[ωB97M-V/SMD//B3LYP-D4] aqueous cleavage of the Si-Si bond of Si(OSiH3)3-SiH3 (a cluster model of silicon under its native oxide) by water, extra explicit H2O: 3, medium: pure water, mechanism: associative (remark: this method missed its lab check): electronic energy of the third intermediate relative to the separated reactants (with the bond broken and a new group on the center) = 30.0 kJ/mol, electronic energy of the fourth transition state relative to the separated reactants (2 H transfers) = 30.5 kJ/mol, electronic energy of the product complex relative to the separated reactants = -143.8 kJ/mol
[ωB97M-V/SMD//B3LYP-D4] aqueous cleavage of the Si-N bond of Si(NH2)2F-NHSiH3 (a cluster model of silicon nitride) by water (helped by NH4⁺), 3 extra explicit H2O, [etchant] = 1 M, associative pathway (remark: this method missed its lab check): electronic energy of the third intermediate relative to the separated reactants (adduct) = -104.3 kJ/mol, electronic energy of the fourth transition state relative to the separated reactants (H transfer) = -72.4 kJ/mol, electronic energy of the fourth intermediate relative to the separated reactants (adduct) = -99.3 kJ/mol, electronic energy of the fifth transition state relative to the separated reactants (Si-O forms and H transfer) = -75.2 kJ/mol, electronic energy of the fifth intermediate relative to the separated reactants (adduct) = -124.6 kJ/mol, electronic energy of the sixth transition state relative to the separated reactants (2 H transfers) = -89.5 kJ/mol
[ωB97M-V/SMD//B3LYP-D4] aqueous cleavage of the Si-N bond of Si(NH2)2(OH)-NHSiH3 (a cluster model of silicon nitride) by acetic acid, 3 extra explicit H2O, [etchant] = 1 M, associative pathway (remark: this method missed its lab check): electronic energy of the third intermediate relative to the separated reactants (adduct) = -111.9 kJ/mol, electronic energy of the fourth transition state relative to the separated reactants (Si-O forms) = -72.4 kJ/mol, electronic energy of the fourth intermediate relative to the separated reactants (adduct) = -101.0 kJ/mol, electronic energy of the fifth transition state relative to the separated reactants (H transfer) = -64.2 kJ/mol, electronic energy of the fifth intermediate relative to the separated reactants (adduct) = -73.4 kJ/mol, electronic energy of the sixth transition state relative to the separated reactants (H transfer) = -55.0 kJ/mol
[ωB97M-V/SMD//B3LYP-D4] H3PO4-assisted hydrolysis of the Si–N bond in the silicon nitride cluster model SiF3-N(SiH3)2 in aqueous solution, 3 extra explicit H2O, [etchant] = 1 M, associative pathway (remark: this method missed its lab check): electronic energy of the third intermediate relative to the separated reactants (adduct) = -60.9 kJ/mol, electronic energy of the fourth transition state relative to the separated reactants (Si-N breaks) = -51.8 kJ/mol, electronic energy of the product complex relative to the separated reactants = -64.4 kJ/mol